Y4ZnGa3 in Imm2 / DFT (r2SCAN) / fractional change in magnetic moment per fractional change in volume: -1.49 / bulk modulus −V(∂P/∂V): 69.0 GPa